First-principles data

formula & symmetry & case & theory & remark & result \\
\hline
Ti-Ta-Ir compound TiTa$_2$Ir & Ama2 & - & r2SCAN meta-GGA & - & principal component of the electric field gradient at the iridium site -4.07 ×10²¹ V/m²; η$_Q$(Ir) 0.83 \\
Pt2AuGe4 & C2/m & - & r2SCAN meta-GGA & - & principal component of the electric field gradient at the platinum site 3.57 ×10²¹ V/m²; η$_Q$(Pt) 0.17; principal component of the electric field gradient at the gold site -23.0 ×10²¹ V/m²; η$_Q$(Au) 0.80; magnitude of C$_Q$(Au) 304 MHz; highest zero-field quadrupole resonance frequency of the Au nuclei 167 MHz \\
α-lead orthovanadate & C2 & - & r2SCAN meta-GGA & - & root-mean-square displacement of Pb along one axis at 298 K 0.127 Å; root-mean-square displacement of V along one axis at 298 K 0.096 Å; root-mean-square displacement of O along one axis at 298 K 0.129 Å \\
Cr-Rh-Ir compound Cr$_5$RhIr$_6$ & Immm & - & r2SCAN meta-GGA & - & distance to the convex hull 3 meV per atom \\
β-Ge3N4 & P63/m & S on N's site, site 6h at 0.33 0.3 0.25 & r2SCAN with HSE06 band edges & further charges may be stable & (1+/0) donor level below the conduction band 0.17 eV \\
Mn-Pd-Cu compound MnPdCu$_2$ & P4/mmm & - & r2SCAN+SOC & - & orbital moment of Mn for c-axis magnetisation 0.010 Bohr magnetons; orbital moment of Pd for c-axis magnetisation 0.016 Bohr magnetons; Mn orbital moment for magnetization along the a axis 0.010 Bohr magnetons \\
SrPt4Sn12 & Im-3 & - & r2SCAN meta-GGA & - & principal component of the electric field gradient at the platinum site 4.70 ×10²¹ V/m²; η$_Q$(Pt) 0.00 \\
CdAg$_2$SiTe$_4$ & I-42m & V$_{\mathrm{Cd}}$[0], Cd-rich growth conditions & r2SCAN+rVV10 & ends as Ag on Cd's site, 4.5 Å from a vacancy of Ag & defect formation enthalpy ΔH$_f$ 1.28 eV \\
GaPSe$_2$S$_2$ & P1 & - & r2SCAN+rVV10 & - & root-mean-square displacement of Ga along one axis at 0 K 0.045 Å; root-mean-square displacement of P along one axis at 0 K 0.047 Å; root-mean-square displacement of Se along one axis at 0 K 0.046 Å; root-mean-square displacement of S along one axis at 0 K 0.056 Å \\
magnesium ferrite & Cmcm & - & r2SCAN+SOC & - & Fe orbital moment for magnetization along the a axis 0.017 Bohr magnetons; orbital magnetic moment of iron with spins along the b axis 0.016 Bohr magnetons \\
3R-MoS2 & R3m & Re on Mo's site & HSE06 hybrid DFT & - & (1+/0) donor level above the valence band 0.98 eV; (1+/0) donor level below the conduction band 0.30 eV \\
cesium gold fluoride Cs$_3$AuF$_6$ & P4/mnc & - & r2SCAN meta-GGA & - & principal component of the electric field gradient at the gold site -29.0 ×10²¹ V/m²; η$_Q$(Au) 0.00; magnitude of C$_Q$(Au) 383 MHz; highest zero-field quadrupole resonance frequency of the Au nuclei 192 MHz \\